DFT results

La6Pt5Cu in P-1; DFT-r2SCAN; ρλ along the worst axis: 24.2 ×10⁻¹⁶ Ω m²
Hf2Fe2Al in Cmmm; DFT-r2SCAN; unscreened intraband plasma energy: 4.15 eV; minimum unscreened plasma energy over polarizations: 2.75 eV; lowest plasmon excitation energy: 16.29 eV; solar absorptance αs (opaque): 42 %; daylight transmittance of a 10 nm film: 17 %; spectral width of the hyperbolic regime: 0.00 eV
CsKGeS3 in C2/m; r²SCAN+rVV10; number of 5p electrons per cesium atom in filled states: 6.0; Cs 5p-band center vs. VBM (occupied states): -7.29 eV; number of 3p electrons per potassium atom in filled states: 6.0; K 3p-band center vs. VBM (occupied states): -12.72 eV; number of 4s electrons per germanium atom in filled states: 1.2; Ge 4s-band center vs. VBM (occupied states): -9.50 eV
SrTiSn3 in P63/mmc; DFT-r2SCAN; Fermi-level density of states g(EF) in the presence of SOC: 0.50 per eV per atom
InVF6 in R-3; DFT-HSE06; max. abs. magnetic moment per V atom (within atomic spheres): 1.55 μB
Y2NbRu5B2 in P4/mbm; DFT-r2SCAN; imaginary part of the dielectric constant due to interband transitions at 0.5 eV: 83; imaginary part of the dielectric constant due to interband transitions at 0.75 eV: 46; imaginary part of the dielectric constant due to interband transitions at 1 eV: 29; imaginary part of the dielectric constant due to interband transitions at 1.25 eV: 19; imaginary part of the dielectric constant due to interband transitions at 1.5 eV: 16; imaginary part of the dielectric constant due to interband transitions at 2 eV: 20
SrCoPdGe2 in I-4m2; DFT-r2SCAN; Sr 4d partial density of states at the Fermi level per eV per Sr atom: 0.27; Co 3d partial density of states at the Fermi level per eV per Co atom: 0.54; Pd 4d partial density of states at the Fermi level per eV per Pd atom: 0.20; Ge 4s partial density of states at the Fermi level per eV per Ge atom: 0.033; Ge 4p partial density of states at the Fermi level per eV per Ge atom: 0.30
ordered CaTe0.5Se0.5 in P4/mmm; r²SCAN+rVV10 shifted to the HSE06 gap; RI (long-wavelength limit): 2.35; high-frequency dielectric constant ε∞: 5.51; n(589 nm): 2.49; optical anisotropy Δn in the long-wavelength limit: 0.008; birefringence Δn at 589 nm: 0.016; direct absorption onset at α = 1 μm⁻¹: 3.33 eV